DFT results

Q: What does GGA-PBEsol give for wolframite-type ScTaO$_{4}$ (uniaxial strain ε = -1% along [100])?
A: The low-frequency dielectric constant is 23.6.

Task: estimate the GGA-PBEsol result for ordered Sc$_{0.5}$Al$_{0.5}$N (P$\bar{3}$m1).
Answer: bulk modulus B 231 GPa

Q: What does HSE give for As3 K1 Mg4 (R$\bar{3}$m) (in the KMg$_{4}$Sb$_{3}$ lattice)?
A: The average nearest-neighbour interatomic distance is 2.823 Å and the As-site bond distance averaged over the first neighbor shell is 2.862 Å.

Task: estimate the r2SCAN+D4 result for ordered Ga$_{2}$Se$_{2.5}$S$_{0.5}$ (Cm).
Answer: electron band mass 0.27 m_0